Calculated properties

Crystal	Symmetry	Functional	Bader volume averaged over La sites [Å3]	Bader volume averaged over Mg sites [Å3]	Bader volume averaged over Al sites [Å3]
hexagonal LaMgAl₄	#191	DFT-r2SCAN	24.5	6.6	24.2